First-principles data

amorphous InGaZnO4 with a low mass density of 4.75 g cm⁻³, In atom (with a share of the trapped electrons; neighbours O at 2.12, 2.14 and 2.19 Å; nearest metal Zn at 2.57 Å; 3.12 Å from the defect) at interstitial H (charge -1; as a hydroxyl; nearest metals Zn at 2.6 Å, In at 2.7 Å, Ga at 2.7 Å, Zn at 2.8 Å and Ga at 2.9 Å); HSE06 ΔSCF on r²SCAN geometries (remark: not checked against measurements; a learned potential made the glass; metals trap two of the electrons, and in HSE06 such forms are almost never as stable as charge +1; includes a lasting rearrangement of the glass; without the cell's charged background, about 0.2 eV higher per unit of positive charge); core-level In 3d binding-energy shift (relative to its element's mean in the defect-free film) -0.36 eV